Simulation summary

bare, unpassivated amorphous InGaZnO₄, O atom (bonded to C and Al, and to Zn of the surface) of intact adsorbed AlMe2(OiPr), at a coverage of 0.86/nm² by HSE06 ΔSCF on r2SCAN+rVV10 geometries (remark: its lab check passed, but had no case like this; one small patch, and a learned potential made the glass) -> O 1s core-level binding energy (CLBE, from the surface's pre-adsorption vacuum level, aligned to one measured peak) 537.30 eV, oxygen 1s core-electron binding energy shift (ΔCEBE) from the same level in the substrate 1.25 eV
clean Si(100)-p(2×2) surface with asymmetric dimers, O atom (bonded to C and Si, and to Si of the surface) of intact adsorbed SiMe3(OMe), at a coverage of 0.85/nm² by PBEsol ΔSCF on r2SCAN+rVV10 geometries (remark: its lab check passed, but had no case like this; at best metastable, as a reacted form is lower) -> O 1s core-level binding energy (CLBE, from the surface's pre-adsorption vacuum level, aligned to one measured peak) 538.85 eV
bare (1̄11) surface of monoclinic HfO₂, surface O atom (bonded to N of the adsorbate; 2.2 Å above the adsorbate-free surface's top heavy atom) beside reacted NF3 (split into NO (with O from the slab, with no bond to the surface) and 3 × F (on Hf)), at a coverage of 0.76/nm² by PBEsol ΔSCF on r2SCAN+rVV10 geometries (remark: its lab check passed, but had no case like this; other products may be lower; less sure, as electrons probably drifted into a level that the hole pulls down) -> O 1s core-level binding energy (CLBE, from the surface's pre-adsorption vacuum level, aligned to one measured peak) 541.34 eV, oxygen 1s core-electron binding energy shift (ΔCEBE) from the same level in the substrate 5.68 eV
(010)-oriented monoclinic HfO₂ between two (001)-oriented TiN electrodes, O atom (bonded to 3 Hf at 2.04 to 2.15 Å; 3.1 Å from the defect's centre; 4.4 Å into the monoclinic HfO2(010) from the electrode's outer plane) at an O vacancy (4.3 Å into the monoclinic HfO2(010) from the electrode's outer plane) in a stack by LAK ΔSCF on r2SCAN geometries (remark: atoms' shifts narrowly missed their lab check; one small model of the interface; the stack has a lower, rebuilt form; includes a wider rearrangement of the stack; the oxide's binding energies are probably too high) -> binding energy of the oxygen 1s core level from the Fermi energy, calibrated using one experimental line 531.90 eV
dimerized (100) surface of Si₀.₅Ge₀.₅ with (2×1) periodicity and one hydrogen atom adsorbed on each dimer atom, O atom (in O3Ru; bonded to Ru, and to Si of the surface) of reacted RuO4 (split into O3Ru (on Ge and Si) and O (on Si)), at a coverage of 0.82/nm² by HSE06 ΔSCF on r2SCAN+rVV10 geometries (remark: its lab check passed, but had no case like this; one random arrangement of the alloy; other products may be lower) -> O 1s core-level binding energy (CLBE, from the surface's pre-adsorption vacuum level, aligned to one measured peak) 535.15 eV
α-cristobalite SiO₂(101) slab with single (Q3) silanols at a coverage of 4.9 nm⁻², O atom (in C7H11HfO2; bonded to C and Hf; accepting an H bond from O) of the adsorbed product of the step O-Hf(MeCp)2(OMe)* + H2O → O-Hf(MeCp)(OH)(OMe)* + MeCpH (earlier: Hf(MeCp)2Me(OMe) binds at O-H and loses Me as CH4), at a coverage of 0.61/nm² by r2SCAN ΔSCF on r2SCAN+rVV10 geometries (remark: its lab check passed, but had no case like this; the product may have lower forms) -> O 1s core-level binding energy (CLBE, from the surface's pre-adsorption vacuum level, aligned to one measured peak) 537.28 eV, oxygen 1s core-electron binding energy shift (ΔCEBE) from the same level in the substrate -0.69 eV, initial-state contribution to the O 1s core-level shift relative to the substrate peak -0.12 eV, final-state relaxation term in BE(O 1s) − BE(substrate O 1s) -0.57 eV
hydroxylated α-Al₂O₃(0001) surface with 15.3 bridging OH groups per nm², O atom (in a molecule with no bond to the surface; bonded to H and C; accepting 2 H bonds from O, donating an H bond to O) of intact adsorbed EtOH, at a coverage of 0.73/nm² by r2SCAN ΔSCF on r2SCAN+rVV10 geometries -> O 1s core-level binding energy (CLBE, from the surface's pre-adsorption vacuum level, aligned to one measured peak) 536.76 eV, oxygen 1s core-electron binding energy shift (ΔCEBE) from the same level in the substrate 2.52 eV, initial-state contribution to the O 1s core-level shift relative to the substrate peak 1.62 eV, final-state relaxation term in BE(O 1s) − BE(substrate O 1s) 0.90 eV
hydroxylated wurtzite ZnO(0001), with 5.6 bridging OH per nm², O atom (bonded to C, and to Zn of the surface) of intact adsorbed acetic acid, coverage 0.92 per nm² by HSE06 ΔSCF on r2SCAN+rVV10 geometries (remark: the slab has an unscreened polarization field; the slab's own field lowers the top's lines by roughly 0.2 eV against the substrate's; at best metastable, as a reacted form is lower; a bond of the surface opens) -> O 1s core-level binding energy (CLBE, from the surface's pre-adsorption vacuum level, aligned to one measured peak) 533.67 eV, oxygen 1s core-electron binding energy shift (ΔCEBE) from the same level in the substrate 0.56 eV
gaseous ethylene glycol, O atom (bonded to H and C; O-C 1.42 Å), free molecule by RPBE ΔSCF on r2SCAN+rVV10 geometries -> O 1s core-electron binding energy (CEBE) relative to vacuum after calibration to a single measured line 538.59 eV, oxygen 1s core-electron binding energy shift (ΔCEBE) from O bonded to 2 H in gaseous H₂O -1.31 eV
NH₂/NH-terminated a-Si₃N₄ (4.3 NH₂ nm⁻², 4.3 NH nm⁻²), O atom (bonded to C, and to Si of the surface) of intact adsorbed MeCHO, at a coverage of 0.86/nm² by HSE06 ΔSCF on r2SCAN+rVV10 geometries (remark: its lab check passed, but had no case like this; one small patch, and a learned potential made the glass; the surface is metastable, as it has a lower form; at best metastable, as a reacted form is lower) -> O 1s core-level binding energy (CLBE, from the surface's pre-adsorption vacuum level, aligned to one measured peak) 535.02 eV
clean MgO(100), O atom (bonded to C; O-C 1.15 Å) of intact adsorbed W(CO)6, at a coverage of 0.71/nm² by PBEsol ΔSCF on r2SCAN+rVV10 geometries (remark: its lab check passed, but had no case like this) -> O 1s core-level binding energy (CLBE, from the surface's pre-adsorption vacuum level, aligned to one measured peak) 537.23 eV, oxygen 1s core-electron binding energy shift (ΔCEBE) from the same level in the substrate 3.19 eV
AlN(0001) with its top Al layer fully capped by OH and H₂O in a 3:1 ratio, surface O atom (bonded to H and Al; accepting an H bond from O; level with the surface's top heavy atom; one of 9 alike) by r2SCAN ΔSCF on r2SCAN+rVV10 geometries (remark: its lab check passed, but had no case like this; the slab has an unscreened polarization field; the surface is metastable, as it has a lower form) -> O 1s core-electron binding energy (CEBE) relative to vacuum after calibration to a single measured line 536.32 eV
monoclinic ZrO₂(1̄11) hydroxylated to 4.5 bridged OH groups/nm², surface O atom (bonded to 2 H and Zr; donating an H bond to O; 0.5 Å above the adsorbate-free surface's top heavy atom) beside reacted EtCOOH (split into C3H5O2 (on Zr) and H (on O)), at a coverage of 0.75/nm² by r2SCAN ΔSCF on r2SCAN+rVV10 geometries (remark: its lab check passed, but had no case like this; other products may be lower) -> O 1s core-level binding energy (CLBE, from the surface's pre-adsorption vacuum level, aligned to one measured peak) 537.58 eV, oxygen 1s core-electron binding energy shift (ΔCEBE) from the same level in the substrate 2.92 eV, initial-state contribution to the O 1s core-level shift relative to the substrate peak 1.22 eV, final-state relaxation term in BE(O 1s) − BE(substrate O 1s) 1.70 eV
ruthenium (0001) bearing a complete H adlayer in the fcc positions, O atom (in C3H7O; bonded to C, and to 3 Ru of the surface) of reacted acetone (turned into C3H7O (with H from the slab, on Ru)), at a coverage of 0.99/nm² by r2SCAN ΔSCF on r2SCAN+rVV10 geometries (remark: other products may be lower) -> binding energy Eb of the oxygen 1s level with respect to the Fermi energy after calibration to one experimental line 531.16 eV
clean Ir(111) surface, O atom (bonded to H, and to 2 Ir of the surface) of intact adsorbed OH, at a coverage of 0.98/nm² by RPBE ΔSCF on r2SCAN+rVV10 geometries -> binding energy Eb of the oxygen 1s level with respect to the Fermi energy after calibration to one experimental line 530.75 eV
gaseous hexafluoroacetylacetone (enol) (Hhfac), O atom (bonded to C; accepting an H bond from O), free molecule by PBEsol ΔSCF on r2SCAN+rVV10 geometries -> O 1s core-electron binding energy (CEBE) relative to vacuum after calibration to a single measured line 538.94 eV, oxygen 1s core-electron binding energy shift (ΔCEBE) from O bonded to 2 H in gaseous H₂O -0.96 eV
bare Cu(111), O atom (bonded to S, and to Cu of the surface) of intact adsorbed SO2, coverage 1.14 per nm² by PBEsol ΔSCF on r2SCAN+rVV10 geometries -> binding energy Eb of the oxygen 1s level with respect to the Fermi energy after calibration to one experimental line 530.37 eV
gaseous triethoxyphosphine (P(OEt)3), O atom (bonded to C and P; one of 3 alike), isolated molecule by RPBE ΔSCF on r2SCAN+rVV10 geometries -> O 1s core-electron binding energy (CEBE) relative to vacuum after calibration to a single measured line 537.60 eV, oxygen 1s core-electron binding energy shift (ΔCEBE) from O bonded to 2 H in gaseous H₂O -2.30 eV
gaseous tetrakis(isocyanato)silane (Si(NCO)4), O atom (bonded to C; one of 4 alike), free molecule by PBEsol ΔSCF on r2SCAN+rVV10 geometries -> O 1s core-electron binding energy (CEBE) relative to vacuum after calibration to a single measured line 540.13 eV, oxygen 1s core-electron binding energy shift (ΔCEBE) from O bonded to 2 H in gaseous H₂O 0.22 eV
amorphous HfO2 between W(110) electrodes, O atom (bonded to 2 Hf at 1.88 to 2.03 Å with an angle of 114°; 3.6 Å into the amorphous HfO2 from the electrode's outer plane) in a stack by PBEsol ΔSCF on r2SCAN geometries (remark: atoms' shifts narrowly missed their lab check; one small model of the interface; the stack has a lower, rebuilt form; the oxide's binding energies are probably too high) -> binding energy of the oxygen 1s core level from the Fermi energy, calibrated using one experimental line 530.59 eV
bare Mo(110), O atom (bonded to H and C, and to Mo of the surface) of intact adsorbed HCOOH, coverage 0.89 per nm² by r2SCAN ΔSCF on r2SCAN+rVV10 geometries -> binding energy Eb of the oxygen 1s level with respect to the Fermi energy after calibration to one experimental line 533.18 eV
metal-insulator-metal stack (amorphous Al₂O₃, TaN(001) electrodes, O excess of 4.8 atoms/nm²), O atom (bonded to 4 Al at 1.87 to 2.01 Å; 3.8 Å into the amorphous Al2O3 from the electrode's outer plane) in a stack by LAK ΔSCF on r2SCAN geometries (remark: atoms' shifts narrowly missed their lab check; one small model of the interface; the stack has a lower, rebuilt form; the oxide's binding energies are probably too high) -> binding energy of the oxygen 1s core level from the Fermi energy, calibrated using one experimental line 533.56 eV
bare C54-TiSi2(001), O atom (bonded to N, and to Ti of the surface) of intact adsorbed N2O, coverage 0.64 per nm² by r2SCAN ΔSCF on r2SCAN+rVV10 geometries (remark: its lab check passed, but had no case like this; the thin slab distorts; the surface is metastable, as it has a lower form; at best metastable, as a reacted form is lower) -> binding energy Eb of the oxygen 1s level with respect to the Fermi energy after calibration to one experimental line 531.07 eV
TiN(111), with a full layer of O in the places of the next N, and H on one O in three, surface O atom (bonded to 3 Ti; 0.1 Å below the adsorbate-free surface's top heavy atom) beside reacted NH2 (turned into NH3 (with H from the slab, with no bond to the surface)), coverage 1.08 per nm² by RPBE ΔSCF on r2SCAN+rVV10 geometries (remark: its lab check passed, but had no case like this; an idealized termination; other products may be lower) -> binding energy Eb of the oxygen 1s level with respect to the Fermi energy after calibration to one experimental line 529.97 eV